First-principles data

| Crystal | Space group | System | Theory | Density of states within about 0.4 eV of the Fermi level [states/eV per atom] |
|---|---|---|---|---|
| monoclinic C4N4TaZr7 | Pm, No. 6 | substitutional Mo impurity at the Zr site (site 3 of 7), 1/21 substitution | optB88-vdW | 0.318 |